InAg2 (P6_3/mmc, hexagonal) by GGA-PBE → formation energy from the elements -0.01 eV per atom
SnIn2CuO6 (P-6m2, hexagonal), at 20 GPa by r²SCAN → total magnetic moment per atom 0.12 μB/atom
RhMo (P-6m2, hexagonal) by PW91 → D(E) averaged from about 0.2 eV below to about 0.2 eV above EF 0.936 states/eV per atom, mean Fermi speed 4.883 10⁵ m/s
Sr2ZrTiO6 (I4/m), at 4 GPa by PET-OMAD-S (machine-learned potential) → average volume per atom 12.4 Å³ per atom
Ti2ZrO6 (C2, monoclinic) by MACE-MPA-0 (machine-learned potential) → formation energy from the elements -3.19 eV per atom
Ga2InScO6 (R3, rhombohedral), -1.5% biaxial strain in the (0001) plane by r²SCAN → harmonic mean of the directional hole effective masses 2.126 m_e, E(ε) − E(0) 6.520 meV atom⁻¹, average in-plane normal stress (+ tensile, − compressive) -6.351 GPa
alpha-Pd3Mg (I4/mmm) by GGA-PBEsol → D(E) averaged from about 0.2 eV below to about 0.2 eV above EF 0.883 states/eV per atom
NbTaCaO6 (F-43m, cubic) by GGA-PBEsol → calculated electronic band gap 1.75 eV
CdZnO2 (P3m1), +4.5% biaxial strain in the (0001) plane by SevenNet-0+D3(BJ) (machine-learned potential) → average volume per atom 14.8 Å³ per atom
rutile-type zirconium(IV) oxide (P4_2/mnm, tetragonal), -2.25% biaxial strain in the (001) plane, other dimensions held by HSE06@PBE → calculated electronic band gap 5.73 eV; vs experiment: unstrained ZrO2 (phase not stated): band gap = 5.68 eV
GeSi2O6 (C222, orthorhombic), -1% biaxial strain in the (100) plane by PET-OMat-S (machine-learned potential) → average volume per atom 14.7 Å³ per atom
Ge5Si (P3m1, trigonal), +1.5% biaxial strain in the (11-20) plane by Tersoff (force field) → lowest optical-branch frequency at the BZ center (negative for an imaginary mode) 93.47 cm⁻¹
CdZn3O4 (Cm), at 8 GPa by GGA-PBE → longest Zn bond length in the first coordination shell 2.012 Å, relative volume change -5.928 %
ScInO3 (R-3c, rhombohedral) by GGA-PBE → harmonic mean of the directional hole effective masses 0.770 m_e
PtRu11 (Pmm2, orthorhombic), +1.5% uniaxial strain along [100] by LDA → D(E) averaged from about 0.4 eV below to about 0.4 eV above EF 0.879 states/eV per atom
ZnCdTe2 (I-42d, tetragonal) by GGA-PBE → transverse elastic wave velocity in the polycrystal 1.784 km/s, Debye temperature from elastic constants 184.9 K
Rh2Ag3LiO6 (C2/m, monoclinic) by MACE-MPA-0 (machine-learned potential) → G_VRH 36.97 GPa, Hill Young's modulus EH 97.80 GPa, Poisson's ratio νH in the Hill approximation 0.323, vL (polycrystal) 4.557 km/s, transverse elastic wave velocity in the polycrystal 2.332 km/s, Debye temperature from elastic constants 331.9 K
SiGe (Pmma), -1.6% uniaxial strain along [001] by GFN1-xTB (tight binding) → calculated electronic band gap 0.00 eV; vs experiment: Si0.5Ge0.5 (alloy, amorphous): optical gap = 1.43 eV (film, hydrogenated a-Si,Ge:H, about 50 at.% Ge, magnetron sputtered, Tauc plot)
AlScLa2O6 (P4/mmm, tetragonal), on the lattice of La2CoAlO6 by GGA-PBE → mean nearest-neighbour (NN) spacing 2.025 Å, mean distance d_avg of the 6 nearest atoms from the Sc site 1.948 Å
SnPbSeTe (R3m, rhombohedral) by HSE06@PBE → calculated electronic band gap 0.15 eV
indium(II) selenide, 2D form by vdW-DF-cx → electron affinity χ 4.45 eV
PbSi11 (P3m1, trigonal) by WC (remark: doubtful) → D(E) averaged from about 0.4 eV below to about 0.4 eV above EF 0.113 states/eV per atom
ReWS4, 2D form, +1% uniaxial strain along a shortest lattice vector by MACE-MPA-0 (machine-learned potential) → E(ε) − E(0) 0.873 meV atom⁻¹, 2D uniaxial stress σ (positive in tension) 0.928 N/m
barium ditelluride (I4/mcm, tetragonal), +2% biaxial strain in the (001) plane, other dimensions held by GW (G0W0 from PBE) → calculated electronic band gap 1.10 eV
CuPt-ordered Ga2PAs (R3m, rhombohedral) by MACE-MPA-0 (machine-learned potential) → average volume per atom 22.2 Å³ per atom
Zn3CdS3Se (R3m, rhombohedral) by GGA-PBEsol → electron effective mass 0.14 m_e
PtTi2ZrSi4 (Pm, monoclinic), -0.5% biaxial strain in the (001) plane by GGA-PBEsol → average volume per atom 15.4 Å³ per atom
ZrCs2F4Br2 (P4/mmm, tetragonal), +2% uniaxial strain along [001] by GGA-PBE → average Poisson strain -0.044 %
Al2NaKTe4 (I422, tetragonal), +3% uniaxial strain along [001], other dimensions held by vdW-DF-cx → calculated direct band gap 1.497 eV
MoWS4, 2D form, +0.5% biaxial strain in its plane by GFN1-xTB (tight binding) → E(ε) − E(0) 0.575 meV atom⁻¹, average in-plane stress (tensile positive) 0.598 N/m
hcp Cu (P63/mmc) by LDA → lowest optical-branch frequency at the BZ center (negative for an imaginary mode) 113.5 cm⁻¹
lanthanum yttriate (P3m1, trigonal), -1% biaxial strain in the (10-10) plane by GGA-PBE → average volume per atom 15.1 Å³ per atom